Simulation summary

Task: estimate the r2SCAN result for an O atom (bonded to 1 In, 1 Ga and 2 Zn; 2.86 Å from the defect) at an O vacancy (charge 0; the missing O was bonded to 1 In, 1 Ga and 2 Zn; nearest metals Ga at 1.8 Å, Zn at 1.9 Å, Zn at 2.4 Å, In at 2.5 Å and In at 3.4 Å) in amorphous multicomponent oxide with In, Ga and Zn cations in a mole ratio of 3:1:2 (remark: such values missed their lab check; a learned potential made the glass).
Answer: nuclear quadrupole coupling constant C_Q of ¹⁷O -2.90 MHz and asymmetry ηQ of the quadrupole coupling tensor 0.71

Q: What does harmonic transition-state theory on rev-vdW-DF2 give for Ru(CH2C(CH)CH2)(CO)3(ad) → Ru(CO)3(ad) + CH2C(CH)CH2(ad) on RuAl(100) (Al-terminated) (remark: this method missed its lab check on barriers)?
A: The lg(k_fwd/s⁻¹) at 200 °C is 8.9, the lg(k_fwd/s⁻¹) at 300 °C is 9.7, the lg(k_fwd/s⁻¹) at 400 °C is 10.3 and the log10 of the reverse rate constant in s⁻¹ at 300 °C, per site at unit coverages is 2.2.

Task: estimate the r2SCAN+rVV10 result for a parallel bilayer of ZrS2 on H-MoTe2 in AbA CaB stacking (sites lettered from the bottom, anions in capitals, strained to a common lattice) (remark: not checked against measurements; rough, as the gap is nearly or fully closed).
Answer: ΔE relative to AbA BcA stacking 29.00 meV per unit cell, interlayer gap Δz between the interfacial atomic planes 3.387 angstrom, change in electrostatic potential from the bottom vacuum to the top vacuum -259.3 mV, wavenumber of the rigid-layer shear mode 10.5 cm^-1, interlayer breathing frequency ωLB in the rigid-layer model 30.3 cm^-1 and 2D electron density lost by the bottom layer to the top layer 7.99 ×10¹² cm⁻²

Q: What does rev-vdW-DF2 give for the loss of one H atom from adsorbed CH3CH to the Ir(111) surface, leaving CH3C* and H* (remark: this method missed its lab check; the saddle is mainly another motion than the bond's breaking)?
A: The energy barrier for the surface reaction from the adsorbed initial state is 0.02 eV.

Task: estimate the RPBE//r2SCAN+rVV10 result for the reaction Ti* + F* + Sn(acac)2(g) → Ti(acac)* + SnF(acac)(g) at a top Ti atom (originally bonded to 4 O and 2 F) on (101) facet of anatase TiO2, fluorinated with 10.3 F per nm² (1.16 nm² supercell) (remark: not checked against measurements).
Answer: ligand-uptake reaction energy 0.26 eV

Task: estimate the RPBE result for a single Ir adatom on Pt(111) (unreacted with the surface) (remark: the same calculation in r2SCAN+rVV10 missed its lab check).
Answer: adsorption energy relative to the isolated gas-phase atom (positive = exothermic) 4.31 eV

Task: estimate the HSE06 on r2SCAN geometries result for an O atom (neighbours Ga at 1.87 Å (which has 4 O), Zn at 2.02 Å (4 O), Zn at 2.08 Å (4 O), Zn at 2.31 Å (4 O); 2.75 Å from the defect) at an O vacancy holding one H (charge +1; as H on metal; the missing O was bonded to 2 Ga and 1 Zn; nearest metals Zn at 1.9 Å, Ga at 1.9 Å, Ga at 1.9 Å, Ga at 3.2 Å and Ga at 3.4 Å) in amorphous multicomponent oxide with In, Ga and Zn cations in a mole ratio of 1:1:4 (remark: such values missed their lab check; a learned potential made the glass).
Answer: nuclear quadrupole coupling constant C_Q of ¹⁷O -3.67 MHz and asymmetry ηQ of the quadrupole coupling tensor 0.62

Q: What does transition-state theory on ωB97M-V//PBE0-D3(BJ) give for the gas-phase reaction SiH3(NH2) → SiH2 + NH3 (remark: not checked against measurements)?
A: The common logarithm of the unimolecular rate coefficient in the high-pressure limit (s⁻¹), 200 °C is -20.2, the common logarithm of the unimolecular rate coefficient in the high-pressure limit (s⁻¹), 300 °C is -14.4 and the common logarithm of the unimolecular rate coefficient in the high-pressure limit (s⁻¹), 400 °C is -10.2.

Q: What does r2SCAN give for an In atom (bonded to 5 O and 1 H; to 6 O without the defect; 2.04 Å from the defect) at an O vacancy holding one H (charge +1; as H on metal; the missing O was bonded to 2 In and 1 Ga; nearest metals Ga at 1.8 Å, In at 2.1 Å, In at 2.2 Å, Ga at 3.1 Å and Ga at 3.2 Å) in amorphous multicomponent oxide with In, Ga and Zn cations in a mole ratio of 1:3:2 (remark: such values missed their lab check, which had only other elements; a learned potential made the glass; the sign means little, as η is near 1)?
A: The indium-115 quadrupolar coupling C_Q is 126 MHz and the asymmetry ηQ of the quadrupole coupling tensor is 0.99.

Q: What does r2SCAN give for silicon on the aluminum site in zinc-blende aluminium arsenide [F-43m]?
A: The QTAIM charge of the Si atom with the defect in the +1 charge state is 1.16 e.

Task: estimate the a collision-limit estimate on ωB97M-V//PBE0-D3(BJ) result for the gas-phase reaction Sb(OSiMe3)3 → Sb(OSiMe3)2 + OSiMe3 (remark: not checked against measurements).
Answer: common logarithm of an upper bound on the high-pressure-limit rate constant in s⁻¹ at 200 °C -23.1, common logarithm of an upper bound on the high-pressure-limit rate constant in s⁻¹ at 300 °C -15.4 and common logarithm of an upper bound on the high-pressure-limit rate constant in s⁻¹ at 400 °C -10.0

Q: What does ωB97M-V//r2SCAN+rVV10 give for imidazole adsorbed on β-Si3N4(0001) with 6.0 NH2 and 6.0 NH per nm² (molecular adsorption, coverage 0.67 nm⁻²) (remark: not checked against measurements)?
A: The ΔE_ads (negative means binding) is -0.60 eV.

Q: What does r2SCAN+rVV10 give for a shorted capacitor of tetragonal (P4mm) BaTiO3 (001) between VN(001) electrodes (17 cation planes thick, ending in TiO2, rock-salt VN strained to fit the film, abrupt single-domain model, at the interface that the polarization points away from) (remark: not checked against measurements)?
A: The areal number density of film Ti to electrode V contacts is 25.4 per nm², the minimum distance between Ti in the film and V in the electrode is 2.96 angstrom and the mean interfacial bond length between film Ti and electrode V is 2.96 angstrom.

Task: estimate the HSE06 result for one absorbed water molecule (undissociated or split into a hydroxyl pair) in an amorphous oxide with cation ratio In:Ga:Zn = 4:1:1 (at a site beside a void where it rests at charge 0 as two hydroxyls, with O bonded to In at 2.25 Å, In at 2.28 Å, In at 2.46 Å, and O bonded to In at 2.30 Å, In at 2.36 Å, In at 2.43 Å, In at 2.55 Å) (remark: a learned potential made the glass; not checked against measurements, and a related check on crystals missed; one site in one model).
Answer: energy change on splitting the molecule into two hydroxyl groups -1.10 eV

Task: estimate the r2SCAN result for an O vacancy (charge +1; the missing O was bonded to 2 Ga and 1 Zn; nearest metals Ga at 1.6 Å, Ga at 1.9 Å, Zn at 2.1 Å, Zn at 3.0 Å and In at 3.2 Å) in amorphous multicomponent oxide with In, Ga and Zn cations in a mole ratio of 2:1:2 (remark: not checked against measurements; a learned potential made the glass; this form is never the stable one in HSE06).
Answer: second-moment width √M2 of the full In, Ga and H ESR hyperfine envelope 41.4 mT, rms width of the whole ESR spectrum from In, Ga and H hyperfine coupling with the dominant nucleus omitted 15.3 mT and normalized participation ratio of the spin density (~160-atom cell) 0.068

Q: What does PBEsol on rescaled r2SCAN geometries give for a neutral molybdenum vacancy in MoC (molybdenum monocarbide) [P-6m2] (Mo chemical potential set to that of the pure element) (remark: not checked against measurements)?
A: The energy of formation is 6.24 eV.

Q: What does optB88-vdW//rev-vdW-DF2 give for an adlayer of tmm on Ru/Si-terminated CsCl-type RuSi(110) (0.97 nm² cell, tmm: trimethylenemethane) (remark: not checked against measurements)?
A: The integral formation energy per adsorbate at 1.0 nm⁻², CH4(g)/H2(g) references is 3.41 eV, the integral formation energy per adsorbate at 2.1 nm⁻², CH4(g)/H2(g) references is 3.48 eV, the integral formation energy per adsorbate at 3.1 nm⁻², CH4(g)/H2(g) references is 3.65 eV, the integral formation energy per adsorbate at 4.1 nm⁻², CH4(g)/H2(g) references is 4.10 eV and the integral formation energy per adsorbate at 5.1 nm⁻², CH4(g)/H2(g) references is 4.64 eV.

Q: What does r2SCAN+rVV10 give for the reaction [C2H3O2]* + TiCl4 → Cl* + [C2H3O2]TiCl3 at a full inhibitor layer of acetic acid (bound by AcOH + OH* → C2H3O2* + H2O; 3.4 per nm²), less one molecule per cell, on amorphous SiO2 surface with an OH density of 4.1 nm⁻² (surface cell area 1.45 nm²) (remark: not checked against measurements; one patch of a glass that a learned potential made; the slab has a lower form)?
A: The reaction energy from the separated reactants to the adsorbed products is -0.64 eV and the net reaction energy with reactants and products at infinite separation is 0.26 eV.

Q: What does scalar-relativistic r2SCAN give for an isolated neutral F–Fe atom pair (unrestricted formalism, lowest electronic state obtained)?
A: The expectation value of S² at a separation of 0.125 Å is 0.79, the expectation value of S² at a separation of 0.15 Å is 3.75, the expectation value of S² at a separation of 0.2 Å is 3.75, the expectation value of S² at a separation of 0.25 Å is 0.77, the expectation value of S² at a separation of 0.3 Å is 0.78 and the expectation value of S² at a separation of 0.35 Å is 0.79.

Q: What does r2SCAN+rVV10//rev-vdW-DF2 give for an atomic fluorine overlayer on ZrSi2(021) (Si termination, c < a < b) (supercell area of 0.92 nm²) (remark: not checked against measurements; the surface itself rearranges; may be far too high, as forms that rebuild the surface were set aside)?
A: The integral formation energy per adsorbate at 15.3 nm⁻², referred to gaseous F2 is -4.26 eV, the integral formation energy per adsorbate at 17.5 nm⁻², referred to gaseous F2 is -4.22 eV and the integral formation energy per adsorbate at 18.6 nm⁻², referred to gaseous F2 is -4.17 eV.

Q: What does HSE06 on r2SCAN+rVV10 geometries give for polar α-In2Se3-type monolayer In2S3 covered with a monolayer of HfSe2 (1×1 on 1×1 unit cells, mismatch taken up by the polar layer, its dipole directed away from HfSe2, which is on the side with sixfold coordination) (remark: not checked against measurements)?
A: The valence band offset (HfSe2 VBM minus polar-layer VBM) is 1.430 eV, the HfSe2 VBM with respect to the vacuum level below the polar layer is -4.412 eV, the CBM offset ΔE_CBM of HfSe2 referenced to the polar layer is 0.495 eV and the conduction band minimum of HfSe2 relative to the vacuum level below the polar layer is -3.167 eV.

Q: What does LAK on r2SCAN geometries give for an In atom (bonded to 5 O at 2.05 to 2.20 Å) in indium gallium oxide (amorphous, 1 In per 1 Ga) (pristine, quenched model 2) (remark: such values missed their lab check, which had only other elements; a learned potential made the glass)?
A: The indium-115 quadrupolar coupling C_Q is -143 MHz.

Q: What does PBEsol + Landauer transport give for a junction of two bcc Mo(110) electrodes separated by H at 12.5 atoms per nm² (lower layer first, close-packed rows parallel) (remark: the same calculation in r2SCAN missed its lab check on sharp joins of pure metals; an idealized interface)?
A: The specific resistance (resistance × area) is 0.320 fΩ m², the electron reflection coefficient R (mean) is 27.6 % and the area-normalized Landauer conductance is 0.8638 ×10¹⁵ S/m².

Task: estimate the RPBE result for Ti substituting for Ir at the Σ3 (111)[1-10] symmetric tilt grain boundary in IrAl with the CsCl structure (0.62 nm² per solute atom) (remark: not checked against measurements).
Answer: min E_seg vs. substitutional solute in bulk IrAl (E_seg < 0: segregation favored) -1.03 eV